Computed values

At the PBE0-D3(BJ)//ωB97X-D3(BJ) level, the gas-phase dissociative electron attachment e⁻ + InCp3 → InCp2⁻ + Cp (remark: not checked against measurements) shows a thermochemical threshold energy at 0 K of -0.82 eV.

At the RPBE level, an O-vacancy defect near the SiO₂/Si(001) interface, structure 3 (0.1 Å into the amorphous SiO2 from interface 1, total charge 0, reaction: Si-Si + NH3 → Si-NH2 + H-Si) (remark: one path at one site in one model; the bonds that change differ from those named; not checked against measurements) shows an energy of the initial state relative to the neutral site alone and NH3 in the gas of 0.97 eV, an energy of the transition state relative to the neutral site alone and NH3 in the gas of 2.87 eV and an energy of the final state relative to the neutral site alone and NH3 in the gas of 0.94 eV.